Calculated properties

Within PET-OMat-S (machine-learned potential), Ag2HgCl3I (P1) is found to have a bulk modulus B of 12 GPa.

Within DFT-PBEsol, ZnC4H4Se2S2 (C2) is found to have a bulk modulus B of 17 GPa.

Within MACE-MPA-0 (machine-learned potential), Ba2PbSrO4 (Cmmm) is found to have a bulk modulus B of 74 GPa.

MgGeTeO6 (P312) was studied in SevenNet-l3i5+D3(BJ) (machine-learned potential), where its bulk modulus B equals 122 GPa.